Simulation summary

3-atom Ti cluster on the TiN(111) surface terminated with a monolayer of F substituting for the next N layer, lowest-energy isomer located, incl. any surface reaction; GGA-PBEsol (remark: the same calculation in r2SCAN+rVV10 missed its lab check; it reacts with the surface, and a lower structure may well be missing; an idealized termination); energy gain per atom on clustering of isolated adatoms (positive if clustering is favourable): 1.37 eV; energy per metal atom referenced to the bulk phase of the metal: 1.07 eV; E_b = (E_slab + n E_atom − E_cluster/slab)/n: 4.75 eV